Relaxed structures from a DFT study of the Sb vacancy at the Sb core of the 30° Shockley partial in AlSb (F-43m)

They can include metastable forms and reference structures, such as a clean host or a free molecule. Learned potentials proposed many of the starting structures, and made any amorphous part.

The defect in the dipole's cell (Al288Sb287, charge -3), relaxed in r2SCAN:
575
Lattice="23.3494 -21.4254 1.0394 22.1577 21.4254 -0.9375 0 0 17.4789" pbc="T T T"
Sb 13.608 10.215 -0.404
Al 16.144 11.112 -0.266
Al 31.301 11.227 -0.339
Sb 18.721 6.671 -0.217
Sb 26.319 6.684 -0.181
Al 21.249 7.557 -0.181
Al 28.831 7.592 -0.241
Sb 21.226 10.231 -0.192
Sb 28.804 10.266 -0.245
Al 23.751 11.125 -0.187
Sb 16.176 13.8 -0.236
Al 18.716 14.691 -0.156
Al 26.274 14.698 -0.182
Al 26.387 4.009 -0.122
Sb 23.754 13.795 -0.143
Sb 18.787 17.37 -0.061
Sb 26.307 17.359 -0.084
Al 16.469 0.439 0.028
Al 24 0.434 0.035
Al 21.332 18.275 -0.034
Sb 14.004 -0.458 0.082
Sb 11.544 -3.843 0.332
Al 14.088 -3.108 0.296
Al 29.271 -3.121 0.25
Sb 31.912 -7.583 0.421
Al 11.6 -6.531 0.393
Sb 34.462 -3.917 0.415
Al 34.441 -6.626 0.523
Sb 9.13 -7.543 0.621
Al 6.667 -3.163 0.748
Al 37.023 -3.065 0.911
Sb 6.726 -0.492 1.036
Al 4.296 0.445 1.033
Sb 44.896 -0.468 1.17
Al 42.402 0.444 1.234
Sb 4.641 3.106 1.324
Sb 37.19 -0.4 1.366
Al 7.261 3.863 1.364
Sb 7.264 6.584 1.487
Al 37.574 4.103 1.611
Sb 37.611 6.768 1.645
Al 9.8 7.487 1.684
Sb 12.442 3.043 1.837
Sb 35.069 3.273 1.805
Al 32.586 7.663 1.797
Sb 32.563 10.325 1.817
Al 12.34 11.145 1.755
Al 14.95 3.977 1.95
Sb 14.908 6.663 1.866
Sb 30.098 6.7 1.933
Sb 17.426 10.237 1.933
Sb 10.271 -0.544 1.984
Al 30.16 4.022 2
Sb 22.525 6.67 2.012
Al 17.437 7.555 1.956
Al 25.045 7.564 2.004
Sb 25.016 10.236 1.994
Al 19.958 11.125 1.991
Al 27.535 11.139 1.95
Sb 19.974 13.803 2.032
Sb 27.53 13.804 1.988
Sb 32.743 -0.451 2.117
Sb 20.068 3.109 2.057
Sb 27.658 3.113 2.065
Al 22.589 3.995 2.075
Al 22.505 14.698 2.051
Sb 22.558 17.373 2.149
Al 25.09 18.28 2.118
Sb 25.308 -0.462 2.213
Al 12.687 0.388 2.244
Al 20.212 0.437 2.228
Al 27.816 0.439 2.177
Sb 17.707 -0.45 2.256
Sb 20.402 -18.299 2.395
Al 22.93 -17.403 2.359
Sb 22.996 -14.724 2.441
Al 22.988 -6.693 2.443
Sb 22.929 -4.018 2.365
Al 17.853 -3.118 2.386
Al 25.45 -3.135 2.375
Al 17.971 -13.792 2.499
Al 25.532 -13.844 2.452
Sb 25.551 -11.162 2.482
Sb 17.971 -11.123 2.52
Al 28.089 -10.289 2.53
Al 20.491 -10.246 2.477
Sb 20.467 -7.574 2.453
Sb 28.077 -7.604 2.498
Al 15.394 -6.674 2.526
Sb 15.355 -4.015 2.471
Sb 30.566 -4.021 2.477
Al 33.09 -3.079 2.53
Al 12.903 -10.159 2.625
Sb 12.85 -7.474 2.597
Al 30.607 -6.703 2.579
Al 10.375 -3.089 2.622
Al 35.054 0.732 2.615
Sb 33.168 -11.225 2.685
Sb 35.712 -7.574 2.739
Al 7.886 -6.706 2.844
Sb 7.896 -4.061 2.917
Al 38.259 -6.71 2.978
Sb 38.32 -4.026 3.07
Al 40.884 -3.144 3.171
Sb 3.083 -0.462 3.237
Al 8.15 0.413 3.169
Al 0.596 0.445 3.305
Sb 41.144 -0.471 3.4
Al 38.65 0.411 3.502
Sb 8.484 3.063 3.63
Sb 38.796 3.117 3.746
Al 36.354 7.669 3.838
Al 11.067 3.875 3.943
Sb 11.073 6.589 3.919
Al 33.867 4.202 3.999
Sb 33.825 6.842 3.987
Al 13.602 7.532 4.025
Sb 13.609 10.234 3.971
Al 31.31 11.167 4.034
Al 28.833 7.583 4.125
Sb 28.798 10.251 4.125
Al 16.146 11.128 4.107
Sb 16.168 13.815 4.14
Sb 16.258 3.099 4.172
Sb 31.427 3.118 4.171
Al 18.783 3.99 4.229
Al 26.385 4.001 4.244
Sb 18.723 6.668 4.156
Sb 26.32 6.675 4.185
Al 21.25 7.556 4.192
Sb 21.229 10.233 4.177
Al 23.755 11.128 4.184
Sb 23.765 13.803 4.224
Al 18.709 14.697 4.22
Al 26.29 14.702 4.189
Al 31.524 0.419 4.325
Sb 23.875 3.105 4.268
Sb 18.766 17.376 4.323
Sb 26.333 17.377 4.282
Al 21.307 18.278 4.345
Sb 21.533 -0.458 4.399
Sb 29.027 -0.463 4.406
Al 16.4 0.428 4.427
Al 24.036 0.432 4.387
Sb 24.174 -18.299 4.539
Al 26.726 -17.411 4.546
Al 21.655 -3.13 4.54
Sb 13.882 -0.472 4.521
Al 19.146 -17.396 4.594
Sb 26.791 -14.73 4.642
Al 21.736 -13.828 4.632
Sb 24.261 -7.59 4.636
Al 19.196 -6.688 4.636
Sb 19.146 -4.018 4.563
Sb 26.735 -4.035 4.582
Al 29.258 -3.129 4.626
Sb 19.212 -14.716 4.668
Al 29.348 -13.883 4.695
Sb 29.369 -11.185 4.724
Sb 21.75 -11.149 4.66
Al 24.279 -10.268 4.661
Al 16.71 -10.238 4.715
Sb 16.682 -7.575 4.691
Al 26.792 -6.712 4.668
Al 14.081 -3.135 4.656
Sb 14.184 -11.093 4.779
Al 31.906 -10.282 4.842
Sb 31.917 -7.579 4.787
Al 11.621 -6.644 4.849
Sb 34.481 -3.914 4.779
Al 34.449 -6.625 4.887
Sb 11.565 -3.967 4.86
Sb 9.132 -7.601 5.01
Al 6.706 -3.158 5.143
Al 35.113 0.734 5.231
Al 37.063 -3.096 5.258
Sb 6.896 -0.48 5.354
Al 4.402 0.444 5.414
Sb 44.816 -0.463 5.57
Al 42.322 0.449 5.642
Sb 37.424 -0.466 5.713
Sb 4.631 3.121 5.698
Al 7.195 3.998 5.78
Al 37.598 4.115 5.947
Sb 7.247 6.679 5.877
Sb 37.613 6.782 6.009
Sb 35.111 3.253 6.13
Al 9.8 7.526 6.067
Al 12.342 11.162 6.129
Sb 12.397 3.033 6.219
Sb 14.897 6.649 6.239
Al 32.578 7.649 6.204
Sb 32.565 10.302 6.211
Al 14.94 3.959 6.324
Al 30.148 4.018 6.338
Sb 30.088 6.692 6.305
Al 17.432 7.547 6.326
Sb 17.423 10.23 6.301
Al 27.533 11.123 6.323
Sb 20.086 3.109 6.429
Sb 27.646 3.108 6.435
Al 22.603 3.995 6.446
Sb 22.53 6.669 6.382
Al 25.05 7.559 6.371
Sb 25.013 10.231 6.365
Al 19.958 11.12 6.36
Sb 19.977 13.798 6.398
Sb 27.519 13.788 6.365
Al 22.508 14.695 6.418
Sb 32.961 -0.389 6.47
Sb 22.563 17.371 6.509
Al 25.092 18.281 6.485
Sb 17.771 -0.462 6.574
Sb 25.28 -0.471 6.599
Al 20.264 0.438 6.566
Al 27.775 0.434 6.575
Al 22.916 -17.398 6.733
Sb 22.929 -4.025 6.74
Al 17.877 -3.133 6.742
Al 25.448 -3.143 6.749
Sb 20.383 -18.294 6.769
Sb 22.991 -14.719 6.813
Al 25.527 -13.833 6.826
Al 20.492 -10.25 6.849
Sb 20.464 -7.578 6.826
Al 22.987 -6.699 6.815
Sb 15.381 -4.039 6.814
Sb 30.591 -3.999 6.841
Al 12.663 0.403 6.761
Al 17.976 -13.794 6.867
Sb 25.552 -11.153 6.852
Sb 17.971 -11.127 6.893
Al 28.093 -10.282 6.9
Sb 28.087 -7.595 6.867
Al 15.422 -6.705 6.887
Al 30.621 -6.688 6.947
Al 33.121 -3.043 6.887
Al 12.932 -10.261 6.996
Sb 12.916 -7.609 6.977
Sb 33.168 -11.196 7.06
Sb 35.708 -7.561 7.114
Al 7.877 -6.752 7.223
Al 10.379 -3.266 7.176
Sb 7.865 -4.099 7.321
Al 38.254 -6.699 7.361
Sb 38.3 -4.014 7.469
Al 40.861 -3.13 7.556
Sb 3.094 -0.46 7.569
Al 0.609 0.451 7.641
Al 7.986 0.467 7.618
Sb 10.37 -0.656 7.806
Sb 41.049 -0.45 7.826
Al 38.546 0.49 7.962
Sb 8.461 3.1 7.987
Sb 38.777 3.17 8.129
Al 36.356 7.651 8.227
Al 11.064 3.895 8.341
Al 33.864 4.078 8.348
Sb 11.066 6.603 8.293
Sb 13.609 10.236 8.339
Sb 33.849 6.75 8.356
Al 13.602 7.536 8.399
Al 31.297 11.162 8.409
Sb 16.277 3.101 8.538
Sb 31.391 3.141 8.532
Sb 18.729 6.676 8.525
Al 28.826 7.568 8.501
Sb 21.229 10.235 8.549
Sb 28.792 10.237 8.499
Al 16.149 11.123 8.476
Sb 16.177 13.808 8.505
Al 31.607 0.476 8.615
Sb 23.876 3.103 8.644
Al 18.796 4 8.595
Al 26.386 4 8.618
Sb 26.312 6.673 8.56
Al 21.256 7.56 8.561
Al 23.755 11.126 8.556
Sb 23.756 13.799 8.597
Al 18.717 14.696 8.585
Al 26.28 14.694 8.567
Sb 29.1 -0.454 8.742
Sb 18.784 17.374 8.679
Sb 26.305 17.364 8.655
Al 21.328 18.278 8.713
Sb 14.115 -0.499 8.835
Sb 21.514 -0.46 8.779
Al 16.569 0.439 8.765
Al 24.015 0.429 8.768
Sb 24.169 -18.295 8.908
Al 26.714 -17.403 8.926
Sb 19.14 -4.021 8.94
Al 21.65 -3.132 8.912
Al 19.146 -17.388 8.977
Sb 19.21 -14.709 9.044
Sb 26.786 -14.723 9.014
Al 21.736 -13.826 9.009
Sb 21.754 -11.147 9.033
Al 24.283 -10.266 9.037
Sb 24.266 -7.588 9.008
Al 19.193 -6.692 9.012
Al 26.799 -6.713 9.04
Sb 26.746 -4.031 8.953
Al 14.144 -3.18 9.016
Al 29.271 -3.125 8.99
Al 29.333 -13.852 9.099
Sb 29.362 -11.164 9.109
Al 16.704 -10.248 9.09
Sb 16.679 -7.584 9.075
Sb 14.177 -11.104 9.197
Al 31.904 -10.277 9.225
Sb 31.912 -7.575 9.164
Al 11.69 -6.843 9.224
Sb 11.707 -4.221 9.234
Sb 34.462 -3.912 9.156
Al 34.442 -6.621 9.265
Sb 9.139 -7.617 9.386
Al 6.664 -3.162 9.54
Al 37.022 -3.061 9.651
Sb 6.708 -0.475 9.736
Al 4.259 0.461 9.814
Sb 44.885 -0.466 9.929
Al 42.393 0.447 9.983
Sb 37.189 -0.397 10.105
Sb 4.614 3.124 10.074
Al 7.193 3.974 10.179
Sb 7.244 6.66 10.258
Al 37.574 4.103 10.355
Sb 37.611 6.768 10.396
Sb 35.068 3.273 10.548
Al 9.8 7.506 10.459
Al 32.584 7.654 10.547
Al 12.341 11.152 10.504
Sb 12.439 3.046 10.578
Sb 14.908 6.663 10.607
Sb 32.563 10.313 10.58
Sb 10.441 -0.685 10.743
Al 14.961 3.978 10.69
Al 30.16 4.018 10.742
Sb 30.096 6.694 10.679
Al 17.44 7.556 10.696
Al 25.048 7.563 10.746
Sb 17.426 10.237 10.674
Sb 25.016 10.235 10.737
Al 19.959 11.125 10.732
Al 27.535 11.133 10.694
Sb 27.53 13.797 10.732
Sb 20.079 3.109 10.804
Sb 27.657 3.111 10.807
Al 22.596 3.997 10.817
Sb 22.528 6.671 10.755
Sb 19.974 13.804 10.772
Al 22.506 14.697 10.794
Sb 32.741 -0.451 10.859
Al 27.815 0.436 10.919
Sb 22.564 17.372 10.887
Al 25.099 18.275 10.877
Sb 17.771 -0.461 10.99
Sb 25.308 -0.464 10.956
Al 12.841 0.409 10.977
Al 20.26 0.438 10.959
Sb 20.398 -18.296 11.139
Al 22.927 -17.399 11.112
Sb 22.932 -4.02 11.11
Al 17.876 -3.132 11.124
Al 25.453 -3.137 11.116
Sb 22.994 -14.721 11.187
Al 17.971 -13.794 11.245
Al 25.531 -13.842 11.209
Sb 25.55 -11.161 11.229
Al 20.492 -10.248 11.221
Sb 20.469 -7.575 11.199
Sb 28.076 -7.607 11.248
Al 22.99 -6.694 11.185
Sb 15.384 -4.043 11.21
Sb 30.564 -4.02 11.219
Sb 17.971 -11.125 11.27
Al 28.09 -10.293 11.293
Al 15.41 -6.703 11.267
Al 30.606 -6.702 11.324
Al 33.089 -3.078 11.272
Sb 33.167 -11.21 11.437
Al 12.922 -10.221 11.418
Al 10.451 -3.29 11.397
Al 35.052 0.732 11.357
Sb 12.892 -7.559 11.469
Sb 35.712 -7.569 11.482
Al 7.888 -6.727 11.594
Al 38.259 -6.707 11.721
Sb 7.909 -4.079 11.672
Sb 38.318 -4.024 11.811
Al 8.165 0.385 11.838
Al 40.882 -3.145 11.914
Sb 3.096 -0.471 12.014
Sb 41.138 -0.472 12.146
Al 0.606 0.443 12.058
Al 38.646 0.41 12.246
Sb 8.511 3.027 12.332
Sb 38.795 3.115 12.489
Al 36.358 7.659 12.602
Al 11.096 3.821 12.745
Al 33.867 4.202 12.744
Sb 11.077 6.551 12.667
Sb 33.826 6.842 12.737
Sb 13.607 10.22 12.712
Al 13.597 7.514 12.775
Al 16.141 11.119 12.849
Al 31.312 11.215 12.784
Sb 16.258 3.099 12.913
Sb 31.427 3.118 12.915
Sb 18.723 6.67 12.896
Sb 26.326 6.683 12.927
Al 21.25 7.559 12.934
Al 28.837 7.598 12.868
Sb 21.229 10.234 12.918
Sb 28.808 10.269 12.869
Al 23.756 11.13 12.927
Sb 16.167 13.808 12.88
Al 26.291 14.708 12.937
Sb 23.879 3.109 13.011
Al 18.78 3.995 12.97
Al 26.388 4.007 12.985
Sb 23.767 13.803 12.964
Al 18.707 14.692 12.96
Sb 26.366 17.374 13.019
Sb 29.023 -0.461 13.149
Al 16.456 0.435 13.137
Al 24.037 0.436 13.132
Al 31.521 0.42 13.068
Sb 18.768 17.371 13.061
Al 21.31 18.273 13.086
Sb 13.982 -0.48 13.228
Sb 21.535 -0.453 13.153
Sb 24.178 -18.301 13.289
Al 19.145 -17.395 13.34
Al 26.733 -17.421 13.326
Sb 19.146 -4.013 13.317
Sb 26.733 -4.032 13.327
Al 14.043 -3.145 13.348
Al 21.654 -3.126 13.284
Sb 19.211 -14.715 13.413
Sb 26.794 -14.738 13.397
Al 21.734 -13.826 13.379
Sb 21.75 -11.148 13.405
Al 24.278 -10.266 13.408
Sb 24.259 -7.588 13.381
Al 19.198 -6.683 13.383
Al 26.79 -6.71 13.414
Al 29.256 -3.127 13.369
Al 29.353 -13.903 13.505
Sb 29.371 -11.2 13.492
Al 16.712 -10.228 13.466
Sb 16.684 -7.564 13.452
Sb 31.915 -7.58 13.533
Sb 34.479 -3.915 13.521
Sb 14.197 -11.108 13.573
Al 31.903 -10.284 13.598
Al 34.447 -6.626 13.631
Al 11.596 -6.495 13.623
Sb 9.135 -7.546 13.78
Sb 11.504 -3.794 13.769
Al 6.753 -3.155 13.944
Al 37.062 -3.099 14
Al 35.111 0.731 13.973
Sb 7.053 -0.498 14.119
Al 4.53 0.402 14.147
Sb 44.816 -0.469 14.311
Al 42.324 0.447 14.383
Sb 4.676 3.082 14.444
Sb 37.421 -0.469 14.456
Al 7.288 3.815 14.606
Sb 7.281 6.549 14.644
Al 37.6 4.106 14.693
Sb 37.62 6.77 14.762
Al 9.805 7.489 14.818
Sb 35.112 3.25 14.872
Al 32.579 7.673 14.946
Al 12.338 11.147 14.87
Sb 12.343 2.765 14.965
Sb 14.868 6.574 14.975
Sb 30.092 6.705 15.046
Sb 17.41 10.203 15.04
Sb 32.564 10.331 14.954
Al 14.845 3.852 15.056
Al 30.149 4.028 15.079
Sb 22.534 6.675 15.122
Al 17.401 7.512 15.064
Al 25.054 7.573 15.111
Sb 25.027 10.246 15.105
Al 19.945 11.106 15.099
Al 27.544 11.164 15.062
Sb 19.972 13.787 15.137
Sb 27.551 13.832 15.103
Sb 32.96 -0.39 15.211
Sb 20.082 3.113 15.17
Sb 27.648 3.115 15.177
Al 22.599 4 15.185
Al 22.504 14.689 15.157
Sb 22.569 17.365 15.244
Al 25.107 18.266 15.218
Sb 25.275 -0.464 15.347
Sb 17.747 -0.448 15.335
Al 20.242 0.44 15.316
Al 27.772 0.44 15.319
Al 12.378 -0.076 15.384
Sb 20.386 -18.297 15.511
Al 22.918 -17.402 15.48
Sb 22.924 -4.018 15.485
Al 17.845 -3.12 15.482
Al 25.444 -3.136 15.491
Sb 22.991 -14.722 15.556
Al 17.976 -13.789 15.611
Al 25.526 -13.837 15.575
Sb 25.552 -11.156 15.595
Sb 17.973 -11.12 15.641
Al 20.492 -10.243 15.593
Sb 20.464 -7.571 15.573
Sb 28.086 -7.595 15.611
Al 15.402 -6.651 15.63
Al 22.985 -6.692 15.558
Sb 15.341 -3.99 15.557
Sb 30.59 -3.999 15.582
Al 33.12 -3.043 15.628
Al 28.092 -10.282 15.652
Al 12.914 -10.187 15.749
Sb 12.884 -7.519 15.732
Al 30.619 -6.687 15.689
Sb 33.167 -11.225 15.801
Sb 35.707 -7.573 15.853
Al 7.878 -6.568 15.967
Al 10.445 -1.961 15.987
Al 38.252 -6.706 16.101
Sb 8.088 -3.921 16.08
Sb 38.3 -4.02 16.208
Al 40.863 -3.136 16.295
Sb 3.131 -0.476 16.273
Al 0.645 0.442 16.361
Al 8.543 -0.139 16.539
Sb 41.049 -0.456 16.563
Al 38.548 0.483 16.702
Sb 8.587 2.748 16.757
Sb 38.781 3.161 16.871
Al 11.067 3.809 17.05
Sb 11.079 6.539 17.019
Al 36.353 7.665 16.961
Al 33.865 4.083 17.085
Sb 33.85 6.756 17.089
Al 13.596 7.509 17.128
Sb 16.255 3.101 17.269
Sb 31.392 3.145 17.27
Al 18.773 3.996 17.329
Al 31.607 0.48 17.354
Sb 23.875 3.109 17.383
Sb 21.492 -0.452 17.531
Sb 29.102 -0.451 17.481
Sb 24.187 -18.304 17.643
Al 19.147 -17.391 17.715
Al 26.741 -17.426 17.658
Sb 26.798 -14.741 17.747
Al 21.735 -13.825 17.747
Sb 24.266 -7.585 17.747
Sb 19.122 -4.006 17.679
Sb 26.745 -4.025 17.691
Al 21.634 -3.125 17.653
Sb 19.212 -14.711 17.782
Al 29.356 -13.895 17.826
Sb 29.37 -11.195 17.841
Sb 21.754 -11.147 17.772
Al 24.282 -10.264 17.775
Al 16.699 -10.224 17.828
Sb 16.665 -7.557 17.811
Al 19.183 -6.678 17.753
Al 26.797 -6.705 17.777
Sb 14.174 -11.086 17.92
Al 31.904 -10.287 17.957
